Relaxed structures from a DFT study of interstitial H at the perfect screw dislocation in BN (F-43m)

They can include metastable forms and reference structures, such as a clean host or a free molecule. Learned potentials proposed many of the starting structures, and made any amorphous part.

The defect in the dipole's cell (B288HN288, charge -3), relaxed in r2SCAN:
577
Lattice="13.5706 -12.5353 1.2763 13.1723 12.5353 -1.2763 0 0 10.2107" pbc="T T T"
B 9.374 6.498 -0.484
N 9.379 8.045 -0.457
N 10.877 3.884 -0.361
N 16.783 6.033 -0.352
B 18.266 6.568 -0.423
N 15.316 3.931 -0.273
B 12.349 4.415 -0.315
B 16.788 4.471 -0.325
N 12.345 5.981 -0.337
B 13.818 6.519 -0.309
N 13.811 8.082 -0.282
B 10.852 8.575 -0.34
B 15.283 8.624 -0.272
N 10.852 10.13 -0.251
N 13.874 1.821 -0.159
B 15.33 2.364 -0.192
N 15.259 10.186 -0.191
B 12.304 10.676 -0.167
B 9.492 0.181 -0.014
B 25.094 0.223 0.01
B 2.739 0.281 0.03
B 13.912 0.25 -0.022
N 8.164 -0.393 0.244
B 7.036 0.398 0.244
N 2.708 1.85 0.169
N 11.057 -2.407 0.251
B 4.175 2.387 0.25
N 4.162 3.953 0.337
N 19.954 -2.33 0.445
B 5.64 4.481 0.45
N 9.583 -4.487 0.459
B 19.948 -3.888 0.499
B 8.091 -1.84 0.504
N 7.134 1.895 0.467
B 22.007 2.365 0.511
N 22.019 3.921 0.525
B 20.414 0.463 0.583
B 7.13 6.54 0.594
B 21.466 -1.876 0.747
N 8.639 3.901 0.747
B 6.581 -3.882 0.779
N 6.577 -2.333 0.833
N 20.512 1.965 0.808
B 8.632 2.33 0.759
B 19.011 4.493 0.828
N 10.122 5.97 0.839
N 19.011 6.043 0.808
N 5.087 -4.412 0.876
N 17.532 3.958 0.94
B 10.123 4.406 0.855
B 11.599 6.496 0.918
B 16.04 6.547 0.947
N 11.598 8.057 0.948
B 17.541 2.395 1.019
N 13.101 3.903 0.995
B 14.57 4.442 0.992
N 14.564 6.007 0.968
N 16.03 8.108 0.972
B 13.066 8.596 1.005
B 3.55 -1.801 1.096
N 21.546 -0.382 1.077
N 11.662 1.793 1.072
N 16.079 1.852 1.107
B 13.115 2.333 1.075
N 13.052 10.159 1.087
B 14.508 10.704 1.127
N 25.849 -0.292 1.249
N 19.06 -0.196 1.248
B 22.933 0.203 1.247
B 16.106 0.283 1.247
N 10.304 -0.328 1.332
N 14.667 -0.265 1.298
N 3.481 -0.235 1.264
B 11.715 0.216 1.258
B 0.546 0.251 1.296
B 4.934 0.299 1.342
B 14.707 -1.832 1.427
N 11.862 -10.738 1.476
B 13.32 -10.199 1.474
B 13.269 -3.939 1.547
N 13.257 -2.378 1.467
N 17.689 -2.32 1.533
B 10.301 -1.881 1.525
B 19.147 -1.749 1.522
N 4.913 1.875 1.524
N 13.303 -8.631 1.556
B 14.775 -8.094 1.559
N 14.767 -6.529 1.585
B 11.804 -6.034 1.634
B 16.243 -5.991 1.607
N 11.804 -4.479 1.604
N 16.234 -4.426 1.582
B 17.712 -3.888 1.619
N 22.811 1.784 1.604
B 10.329 -8.115 1.694
N 10.328 -6.559 1.712
N 19.211 -6.497 1.748
N 8.851 -2.428 1.711
B 6.392 2.408 1.697
B 8.836 -3.944 1.782
N 6.383 3.963 1.769
N 20.704 -4.439 1.865
B 7.88 4.439 1.938
B 21.254 4.454 1.889
N 7.884 6.001 1.939
B 7.331 -5.984 1.961
N 7.335 -4.437 1.968
B 22.201 -3.953 2.049
N 22.212 -2.42 2.124
H 21.345 -0.385 2.08
B 19.767 2.417 2.112
N 19.757 3.967 2.064
B 9.373 6.499 2.068
B 18.266 6.567 2.13
N 9.377 8.05 2.094
B 4.338 -3.887 2.212
N 9.429 1.774 2.21
N 10.877 3.884 2.192
B 12.349 4.414 2.238
B 16.789 4.47 2.227
N 12.345 5.981 2.216
N 16.784 6.032 2.202
B 13.819 6.518 2.244
B 10.852 8.576 2.212
N 4.31 -2.326 2.297
B 23.675 -1.883 2.301
B 5.783 -1.775 2.282
N 18.289 1.884 2.301
B 10.886 2.306 2.269
N 15.317 3.931 2.28
N 13.811 8.081 2.271
B 15.283 8.623 2.281
N 10.849 10.132 2.3
N 13.876 1.821 2.394
B 15.332 2.365 2.36
N 15.259 10.186 2.361
B 12.304 10.676 2.385
N 1.293 -0.265 2.535
N 23.671 -0.319 2.487
B 9.492 0.181 2.539
B 13.914 0.251 2.532
B 18.315 0.33 2.453
N 12.481 -0.295 2.579
N 5.671 -0.219 2.572
N 16.873 -0.231 2.567
B 25.097 0.224 2.568
B 2.74 0.281 2.583
N 14.075 -10.714 2.709
B 15.537 -10.173 2.743
N 15.469 -2.347 2.745
B 12.504 -1.86 2.719
B 16.928 -1.798 2.733
N 2.709 1.85 2.722
B 11.099 -10.215 2.828
N 15.519 -8.605 2.825
N 14.018 -4.453 2.834
B 15.487 -3.912 2.825
N 11.058 -2.407 2.804
N 8.164 -0.394 2.797
B 7.036 0.397 2.795
B 4.175 2.387 2.803
N 11.082 -8.646 2.91
B 12.556 -8.116 2.865
B 16.993 -8.07 2.878
N 12.551 -6.553 2.888
N 16.986 -6.505 2.906
B 14.024 -6.016 2.861
B 11.056 -3.956 2.893
N 4.162 3.953 2.89
B 9.578 -6.029 3.037
B 18.467 -5.975 2.978
N 9.583 -4.488 3.012
N 18.461 -4.412 2.956
N 19.958 -2.337 3.021
N 7.134 1.894 3.019
B 22.02 2.332 3.049
B 5.64 4.48 3.002
B 19.949 -3.892 3.055
B 8.091 -1.84 3.057
N 22.013 3.896 3.074
B 7.13 6.538 3.148
N 8.086 -6.53 3.168
B 6.581 -3.883 3.333
N 20.507 1.867 3.341
B 8.632 2.329 3.312
N 8.639 3.9 3.3
N 5.087 -4.413 3.429
N 6.576 -2.334 3.386
B 21.457 -1.886 3.366
B 10.122 4.406 3.407
B 19.013 4.483 3.378
N 10.122 5.97 3.391
N 19.012 6.036 3.36
N 13.101 3.903 3.548
N 17.533 3.955 3.493
B 14.57 4.442 3.545
N 14.564 6.006 3.52
B 11.599 6.496 3.47
B 16.039 6.546 3.499
N 11.597 8.057 3.499
N 16.03 8.108 3.525
B 3.55 -1.801 3.649
N 21.518 -0.387 3.584
B 20.403 0.404 3.616
N 11.663 1.793 3.624
B 13.116 2.333 3.627
B 17.541 2.395 3.575
B 13.066 8.596 3.557
N 13.051 10.158 3.639
N 16.083 1.851 3.659
B 14.508 10.704 3.679
N 14.675 -0.264 3.847
N 25.847 -0.293 3.802
N 3.481 -0.235 3.817
N 19.072 -0.206 3.848
B 11.715 0.216 3.81
B 22.886 0.2 3.828
B 0.546 0.251 3.85
B 16.119 0.284 3.798
N 10.304 -0.329 3.885
B 4.934 0.299 3.895
N 11.866 -10.738 4.028
B 13.324 -10.199 4.027
N 13.259 -2.378 4.018
B 14.711 -1.831 3.979
N 13.305 -8.631 4.109
B 14.776 -8.094 4.112
N 14.768 -6.529 4.138
N 16.235 -4.427 4.135
B 13.27 -3.939 4.1
N 17.692 -2.323 4.092
B 10.3 -1.881 4.077
B 19.164 -1.791 4.126
N 4.913 1.874 4.077
B 10.329 -8.124 4.246
B 11.804 -6.036 4.186
B 16.243 -5.992 4.16
N 11.803 -4.48 4.157
B 17.711 -3.891 4.174
N 22.806 1.774 4.156
B 6.392 2.408 4.25
N 10.325 -6.566 4.265
N 19.211 -6.498 4.301
B 8.836 -3.946 4.334
N 8.85 -2.429 4.264
N 6.383 3.962 4.322
N 20.704 -4.443 4.419
B 21.255 4.441 4.442
B 7.332 -5.989 4.513
N 7.335 -4.441 4.521
B 7.88 4.439 4.491
N 7.884 5.999 4.492
B 22.201 -3.956 4.605
N 19.759 3.95 4.611
B 9.373 6.498 4.62
N 9.378 8.046 4.645
N 22.21 -2.422 4.678
B 19.74 2.412 4.694
N 10.877 3.884 4.744
B 18.266 6.563 4.682
B 4.338 -3.888 4.764
N 4.31 -2.326 4.849
B 5.783 -1.776 4.835
N 9.429 1.774 4.762
B 10.886 2.306 4.821
N 15.317 3.93 4.832
B 12.349 4.415 4.79
B 16.788 4.469 4.781
N 12.345 5.981 4.768
N 16.784 6.03 4.754
B 13.818 6.518 4.796
N 13.811 8.081 4.823
B 10.852 8.576 4.764
B 15.282 8.623 4.833
B 23.672 -1.88 4.856
N 13.876 1.821 4.946
N 18.281 1.878 4.861
B 15.332 2.364 4.913
N 10.85 10.131 4.85
N 15.259 10.186 4.914
B 12.302 10.676 4.937
N 23.661 -0.325 5.039
N 1.292 -0.265 5.088
N 12.481 -0.296 5.13
N 5.671 -0.22 5.125
N 16.868 -0.235 5.123
B 9.492 0.18 5.091
B 13.916 0.25 5.083
B 25.087 0.222 5.12
B 2.739 0.281 5.135
B 18.296 0.319 5.053
N 14.075 -10.714 5.263
B 15.537 -10.174 5.297
N 15.466 -2.349 5.298
B 12.503 -1.861 5.271
B 16.925 -1.805 5.291
N 8.163 -0.394 5.349
B 7.036 0.397 5.349
N 2.708 1.85 5.275
B 11.097 -10.222 5.382
N 15.518 -8.606 5.378
B 12.555 -8.119 5.418
B 16.992 -8.071 5.431
N 12.549 -6.555 5.441
B 14.023 -6.018 5.414
N 14.016 -4.455 5.387
B 11.055 -3.958 5.445
B 15.485 -3.914 5.378
N 11.057 -2.409 5.356
B 4.174 2.387 5.356
N 4.161 3.952 5.443
N 11.079 -8.652 5.462
N 16.985 -6.506 5.459
B 18.466 -5.977 5.532
N 18.459 -4.415 5.51
B 9.577 -6.034 5.589
N 9.582 -4.492 5.564
B 19.948 -3.896 5.61
N 19.944 -2.336 5.561
B 8.091 -1.841 5.609
N 7.134 1.894 5.572
B 22.01 2.331 5.618
N 22.011 3.893 5.63
B 5.64 4.48 5.555
N 8.085 -6.54 5.718
B 7.129 6.538 5.7
B 6.58 -3.885 5.885
N 6.576 -2.335 5.938
B 21.455 -1.857 5.902
N 20.502 1.868 5.901
B 8.632 2.329 5.865
N 8.639 3.9 5.853
B 19.01 4.48 5.937
N 10.122 5.97 5.943
N 19.012 6.033 5.91
N 5.087 -4.415 5.981
N 17.531 3.953 6.047
B 10.122 4.406 5.96
B 11.598 6.497 6.022
N 21.517 -0.385 6.139
B 17.536 2.392 6.141
N 13.101 3.903 6.1
B 14.57 4.441 6.098
N 14.563 6.006 6.073
B 16.039 6.546 6.052
N 11.597 8.057 6.052
N 16.029 8.108 6.077
B 13.065 8.596 6.11
B 3.55 -1.801 6.202
B 20.413 0.39 6.179
N 11.662 1.793 6.176
N 16.078 1.85 6.213
B 13.115 2.333 6.18
N 13.051 10.158 6.191
B 14.507 10.704 6.232
N 10.303 -0.329 6.436
N 14.668 -0.265 6.398
N 25.844 -0.294 6.353
N 3.481 -0.235 6.37
N 19.063 -0.209 6.395
B 11.715 0.216 6.362
B 22.868 0.197 6.39
B 0.542 0.25 6.402
B 4.934 0.299 6.448
B 16.109 0.28 6.356
B 14.706 -1.833 6.531
N 11.862 -10.742 6.581
B 13.32 -10.201 6.581
N 13.255 -2.379 6.57
N 17.684 -2.325 6.644
B 10.3 -1.882 6.629
N 4.913 1.874 6.63
N 13.302 -8.633 6.661
B 14.774 -8.096 6.665
N 14.766 -6.531 6.691
B 11.802 -6.038 6.739
B 16.241 -5.993 6.713
N 11.802 -4.482 6.709
N 16.232 -4.429 6.688
B 13.267 -3.941 6.652
B 17.708 -3.893 6.727
B 19.159 -1.79 6.68
N 22.801 1.769 6.712
B 10.326 -8.127 6.801
N 10.324 -6.568 6.818
N 8.85 -2.43 6.816
B 6.392 2.408 6.803
N 19.21 -6.499 6.854
B 8.835 -3.947 6.886
N 6.383 3.962 6.875
N 20.702 -4.442 6.969
B 7.879 4.44 7.043
B 21.248 4.443 7
N 7.884 6.001 7.044
B 7.331 -5.992 7.065
N 7.334 -4.442 7.072
B 22.201 -3.951 7.153
N 22.212 -2.43 7.217
N 19.754 3.955 7.165
B 9.373 6.499 7.172
B 18.265 6.567 7.233
N 9.378 8.047 7.197
B 4.337 -3.887 7.316
N 9.429 1.774 7.315
B 19.74 2.401 7.274
N 10.877 3.884 7.297
B 12.348 4.415 7.343
B 16.787 4.47 7.335
N 12.345 5.981 7.321
N 16.783 6.032 7.306
B 13.818 6.519 7.349
B 10.851 8.577 7.316
N 4.31 -2.326 7.402
B 23.667 -1.88 7.406
B 5.783 -1.776 7.387
N 18.275 1.874 7.417
B 10.886 2.306 7.374
N 15.316 3.931 7.385
N 13.811 8.082 7.376
B 15.282 8.624 7.386
N 10.85 10.132 7.404
N 13.874 1.82 7.498
B 15.329 2.363 7.467
N 15.259 10.186 7.466
B 12.302 10.676 7.49
N 1.291 -0.265 7.639
N 23.665 -0.329 7.592
B 9.492 0.18 7.644
B 13.911 0.249 7.635
B 18.301 0.297 7.617
N 12.479 -0.296 7.682
N 5.671 -0.22 7.678
N 16.849 -0.237 7.668
B 25.082 0.219 7.673
B 2.739 0.281 7.688
N 14.072 -10.715 7.816
B 15.535 -10.174 7.849
N 15.457 -2.352 7.849
B 12.501 -1.861 7.823
B 16.91 -1.806 7.839
N 2.708 1.85 7.827
B 11.086 -10.226 7.939
N 15.517 -8.607 7.931
N 14.014 -4.457 7.94
B 15.481 -3.917 7.931
N 11.056 -2.409 7.909
N 8.163 -0.394 7.902
B 7.036 0.397 7.901
B 4.174 2.387 7.908
N 11.076 -8.653 8.016
B 12.551 -8.121 7.971
B 16.992 -8.072 7.984
N 12.547 -6.557 7.993
N 16.984 -6.507 8.011
B 14.02 -6.019 7.967
B 11.054 -3.959 7.998
N 4.161 3.953 7.995
B 9.575 -6.033 8.142
B 18.465 -5.977 8.084
N 9.582 -4.491 8.117
N 18.456 -4.417 8.061
N 19.933 -2.335 8.095
N 7.134 1.895 8.125
B 5.64 4.48 8.108
B 19.945 -3.891 8.157
B 8.091 -1.841 8.161
B 21.969 2.331 8.196
N 22.007 3.902 8.186
N 8.084 -6.537 8.271
B 7.129 6.541 8.252
B 6.58 -3.884 8.437
B 21.449 -1.829 8.414
B 8.632 2.33 8.417
N 8.639 3.901 8.405
N 5.087 -4.413 8.532
N 6.577 -2.334 8.49
N 20.485 1.894 8.477
B 10.122 4.407 8.513
B 19.008 4.493 8.485
N 10.122 5.971 8.497
N 19.01 6.043 8.461
N 17.529 3.958 8.598
N 14.563 6.007 8.625
B 11.599 6.497 8.575
B 16.039 6.547 8.604
N 11.597 8.057 8.605
N 16.03 8.108 8.63
N 21.53 -0.41 8.666
N 11.662 1.793 8.729
B 13.115 2.333 8.732
B 17.538 2.392 8.69
N 13.101 3.903 8.653
B 14.57 4.442 8.651
B 13.065 8.596 8.663
N 13.051 10.159 8.744
B 3.55 -1.801 8.754
N 16.075 1.851 8.765
B 14.507 10.704 8.784
N 25.846 -0.294 8.906
N 3.481 -0.235 8.922
N 18.983 -0.245 8.914
B 11.714 0.216 8.915
B 22.838 0.169 8.929
B 16.102 0.28 8.904
N 10.303 -0.329 8.989
N 14.662 -0.266 8.95
B 0.544 0.25 8.954
B 4.934 0.299 9
N 11.856 -10.743 9.136
B 13.316 -10.202 9.134
N 13.254 -2.38 9.123
B 14.703 -1.833 9.083
B 20.388 0.357 9.104
N 13.3 -8.634 9.214
B 14.773 -8.096 9.218
N 14.765 -6.532 9.243
N 16.228 -4.432 9.24
B 13.266 -3.941 9.205
N 17.669 -2.337 9.193
B 10.3 -1.881 9.182
B 19.121 -1.775 9.185
N 4.913 1.875 9.182
B 11.801 -6.038 9.292
B 16.24 -5.994 9.265
N 11.801 -4.481 9.262
B 17.702 -3.896 9.278
N 22.787 1.779 9.279
B 10.321 -8.126 9.354
N 10.323 -6.566 9.37
N 19.21 -6.498 9.406
B 8.835 -3.945 9.439
N 8.851 -2.428 9.369
B 6.392 2.408 9.355
N 6.383 3.963 9.427
N 20.703 -4.439 9.521
B 21.251 4.459 9.548
B 7.33 -5.986 9.617
N 7.334 -4.438 9.624
B 7.879 4.44 9.596
N 7.884 6.001 9.597
B 22.204 -3.954 9.705
N 19.749 3.988 9.716
N 22.224 -2.436 9.778
B 19.76 2.449 9.784
B 4.337 -3.887 9.869
B 5.783 -1.775 9.94
N 9.429 1.774 9.868
B 10.886 2.306 9.927
N 4.31 -2.326 9.954
B 23.672 -1.884 9.959
N 18.278 1.882 9.962
B 18.275 0.296 10.14
N 1.292 -0.265 10.192
N 12.48 -0.296 10.236
N 23.676 -0.318 10.151
N 5.671 -0.219 10.23
N 16.836 -0.236 10.227
N 14.073 -10.715 10.368
B 15.535 -10.174 10.401
N 15.458 -2.352 10.404
B 12.502 -1.86 10.377
B 16.91 -1.803 10.39
B 11.08 -10.225 10.49
N 15.517 -8.606 10.483
B 12.551 -8.119 10.523
B 16.992 -8.071 10.536
N 12.548 -6.555 10.546
B 14.021 -6.018 10.519
N 14.014 -4.456 10.493
B 15.481 -3.916 10.484
N 11.076 -8.65 10.569
N 16.985 -6.505 10.564
B 18.467 -5.975 10.636
N 18.46 -4.412 10.614
B 11.055 -3.956 10.551
B 9.577 -6.028 10.695
N 8.086 -6.526 10.824
